formula & symmetry & system & method & density of states within about 0.2 eV of the Fermi energy [states/eV per atom] \\
\hline
Cu2Zn3 & Fdd2 & (100) surface, 8.7 Å film & optB88-vdW & 0.315 \\